Simulation summary

According to r2SCAN on HSE06 geometries, a pair made of Hf substituting for Al and Ti substituting for Al in wurtzite AlN (space group P6₃mc) (charge -1, spin 3/2, about C1 symmetry, nucleus: N with 4 Al at 1.87 to 1.92 Å, 3.53 Å from the atom with the most spin) (remark: the ground state is unsure; in a test radical the isotropic part was over 25% off the all-electron value) has a ¹⁴N Fermi contact hyperfine constant of 5.62 MHz and a ¹⁴N anisotropic hyperfine constant b (A∥ = a + 2b) of 0.52 MHz.